Calculated properties

crystal, symmetry, case, theory, remark, result
Nb5CrMn4, "P4/mmm, No. 123", "(110) slab, 6.4 Å thick", r2SCAN meta-GGA, -, N(E) within ~0.2 eV of E_F 0.697 states/eV per atom; spin polarisation in the vicinity of the Fermi level -23.07 %; largest single-site spin moment (m_max) 3.098 μB
BaRu2O8, "C2/m, No. 12", -, MACE-MPA-0 (machine-learned potential), -, compression modulus 25 GPa
Cu3AsS4, Pmn21, "Pt substituting for As, 1 in 4", r2SCAN meta-GGA, -, N(E) within ~0.4 eV of E_F 0.278 states/eV per atom
Nb2WMo, "F-43m, No. 216", "(110) slab, 6.8 Å thick", r2SCAN meta-GGA, -, average nearest-neighbour interatomic distance 2.731 Å; film thickness (nucleus to nucleus) 4.642 Å; shortest interatomic distance 2.693 Å
CePt4B, P6/mmm, "neutral Ce vacancy (18-fold site), 36-atom cell, from the pure elements", PET-OMat-S (machine-learned potential), -, formation enthalpy 3.5 eV
thortveitite-type scandium pyrogermanate, -, "Ce substitutional on Sc, 1/6 substitution", r2SCAN meta-GGA, -, cell spin magnetic moment 1.001 μB; largest single-site spin moment (m_max) 0.972 μB
ZnSnPSb, "Cc, No. 9", -, DFT (PBEsol), without LO-TO splitting, highest optical phonon frequency at Γ 331 cm⁻¹
TaWN, "P31m, No. 157", "(10-10) slab, 4.5 Å thick", r2SCAN meta-GGA, -, workfunction 3.9 eV
FeGa, R-3m, "Bi substituting for Ga (site 1 of 3), 1 in 13", SOGGA, -, N(E) within ~0.4 eV of E_F 0.771 states/eV per atom; spin polarisation in the vicinity of the Fermi level -49.84 %; cell spin magnetic moment 25.38 μB; largest single-site spin moment (m_max) 2.286 μB
SnGe4SSe4, "R3m, No. 160", "(11-20) slab, 3.9 Å thick", HISS, -, IP 5.5 eV
Ti2Rh, "I4/mmm, No. 139", "In substitutional on Rh, 5.56% In-doped", r2SCAN meta-GGA, -, lattice parameter a 3.061 Å; lattice constant c 9.841 Å; mean distance between the dopant and its 8 nearest neighbours 2.766 Å; per-atom volume change ΔV/V_0 1.105 %
Au6AgSn5, "Pm, No. 6", "Zn substitutional on Ag, 1/4 substitution", r2SCAN meta-GGA, -, N(E) within ~0.4 eV of E_F 0.343 states/eV per atom
Ta2RuN3, "P-62m, No. 189", "(10-10) slab, 4.4 Å thick", WC, -, N(E) within ~0.2 eV of E_F 1.029 states/eV per atom
Y4GaAsS2, "P2/m, No. 10", -, r2SCAN meta-GGA, -, N(E) within ~0.4 eV of E_F 0.284 states/eV per atom
Ba3Mg2In7, "C2/m, No. 12", "neutral missing Mg atom, 36 atoms/cell", r2SCAN+SOC, -, N(E) within ~0.4 eV of E_F 0.444 states/eV per atom
Y3NiAl3Ge2, P-62m, "(10-10) surface, 6.0 Å film", r2SCAN+rVV10, -, N(E) within ~0.2 eV of E_F 0.350 states/eV per atom
Ba2Cu2SO3, "Fmmm, No. 69", -, r2SCAN meta-GGA, -, mass per unit volume 5.692 g/cm^3; average nearest-neighbour interatomic distance 2.239 Å; lattice parameter a 7.994 Å; lattice parameter b 8.206 Å; lattice constant c 8.570 Å; mean separation ⟨d⟩ between oxygen and its 2 closest neighbors 2.063 Å
Rh2Sn, "Pnma, No. 62", "(110) slab, 10.0 Å thick", BEEF-vdW, -, theoretical bandgap 0.0 eV
Sc4Pt2NiZn, "R-3m, No. 166", "Ta substitutional on Sc (14-fold site), 1/16 substitution", r2SCAN meta-GGA, -, lattice parameter a 4.617 Å; lattice constant c 22.56 Å; mean distance between the dopant and its 14 nearest neighbours 2.918 Å; per-atom volume change ΔV/V_0 0.039 %
Ti12SnPb3, Imm2, -, r2SCAN+rVV10, -, formation energy per atom -0.2 eV/atom
Lu4B3C4, "P2/m, No. 10", "neutral missing C atom (site 1 of 2), 44-atom simulation cell, with respect to the elemental phases", PET-OMAD-S (machine-learned potential), -, formation enthalpy 0.8 eV
Ti2FeRh5B2, "P4/mbm, No. 127", "neutral Fe antisite on the Ti site, 40-atom simulation cell, with respect to the elemental phases", r2SCAN+rVV10, doubtful: it includes the strain energy of another functional's geometry, formation enthalpy 1.7 eV
CoNi3Cu4, "P-4m2, No. 115", "Fe substitutional on Co, 1/4 substitution", PET-OMat-S (machine-learned potential), -, substitutional energy -0.3 eV
MgSc2Pd4Sn, "R-3m, No. 166", -, PET-MAD-S 1.6 (machine-learned potential), -, lowest q = 0 optical phonon frequency ν_opt (minus sign if imaginary) 56.70 cm⁻¹